{"compound": "BeAg₂Br₄", "space_group": "I-42m", "method": "r²SCAN+SOC", "spin splitting of the valence band [meV]": 7, "valence-band linear Rashba/Dresselhaus spin-splitting coefficient [eV Å]": 0.15, "conduction band spin-splitting energy [meV]": 0.00}
{"compound": "ThK₂Br₆", "space_group": "P2₁/c", "method": "r²SCAN+SOC", "spin splitting of the valence band [meV]": 0.00, "valence-band linear Rashba/Dresselhaus spin-splitting coefficient [eV Å]": 0.00, "conduction band spin-splitting energy [meV]": 0.00, "linear spin-splitting coefficient of the conduction band [eV Å]": 0.00}
{"compound": "CrAl₆Ca₄O₁₆", "space_group": "I-4", "method": "r²SCAN+SOC", "spin splitting of the valence band [meV]": 0.00, "conduction band spin-splitting energy [meV]": 0.00}
{"compound": "Ce₂KRb₃Se₆", "space_group": "C2/m", "method": "r²SCAN+SOC", "spin splitting of the valence band [meV]": 0.00, "valence-band linear Rashba/Dresselhaus spin-splitting coefficient [eV Å]": 0.00, "conduction band spin-splitting energy [meV]": 0.00, "linear spin-splitting coefficient of the conduction band [eV Å]": 0.00}
{"compound": "ZrPdLi₄O₆", "space_group": "C2", "method": "r²SCAN+SOC", "spin splitting of the valence band [meV]": 17, "conduction band spin-splitting energy [meV]": 3}
{"compound": "Ru(NH3)2(NO)Cl3", "space_group": "P21/c", "method": "r²SCAN+SOC", "spin splitting of the valence band [meV]": 0.00, "valence-band linear Rashba/Dresselhaus spin-splitting coefficient [eV Å]": 0.00, "conduction band spin-splitting energy [meV]": 0.00, "linear spin-splitting coefficient of the conduction band [eV Å]": 0.00}
{"compound": "C₄H₁₀K₂O₁₂P₄Zn₂", "space_group": "P-1", "method": "r²SCAN+SOC", "spin splitting of the valence band [meV]": 0.00, "valence-band linear Rashba/Dresselhaus spin-splitting coefficient [eV Å]": 0.00, "conduction band spin-splitting energy [meV]": 0.00, "linear spin-splitting coefficient of the conduction band [eV Å]": 0.00}
{"compound": "C₁₆H₁₄N₄O₆", "space_group": "C2/c", "method": "r²SCAN+SOC", "spin splitting of the valence band [meV]": 0.00, "valence-band linear Rashba/Dresselhaus spin-splitting coefficient [eV Å]": 0.00, "conduction band spin-splitting energy [meV]": 0.00, "linear spin-splitting coefficient of the conduction band [eV Å]": 0.00}
{"compound": "ordered Mg₀.₇₅Zn₀.₂₅O", "space_group": "P4/mmm", "method": "r²SCAN+SOC", "spin splitting of the valence band [meV]": 0.00, "valence-band linear Rashba/Dresselhaus spin-splitting coefficient [eV Å]": 0.00, "conduction band spin-splitting energy [meV]": 0.00, "linear spin-splitting coefficient of the conduction band [eV Å]": 0.00}
{"compound": "Mg₂B₂O₅", "space_group": "P2₁/c", "method": "r²SCAN+SOC", "spin splitting of the valence band [meV]": 0.00, "valence-band linear Rashba/Dresselhaus spin-splitting coefficient [eV Å]": 0.00, "conduction band spin-splitting energy [meV]": 0.00, "linear spin-splitting coefficient of the conduction band [eV Å]": 0.00}
{"compound": "Cd₄OF₆", "space_group": "P4₂/nmc", "method": "r²SCAN+SOC", "spin splitting of the valence band [meV]": 0.00, "valence-band linear Rashba/Dresselhaus spin-splitting coefficient [eV Å]": 0.00, "conduction band spin-splitting energy [meV]": 0.00, "linear spin-splitting coefficient of the conduction band [eV Å]": 0.00}
{"compound": "Ba4Ta2O9", "space_group": "P-3c1", "method": "r²SCAN+SOC", "spin splitting of the valence band [meV]": 0.00, "valence-band linear Rashba/Dresselhaus spin-splitting coefficient [eV Å]": 0.00, "conduction band spin-splitting energy [meV]": 0.00, "linear spin-splitting coefficient of the conduction band [eV Å]": 0.00}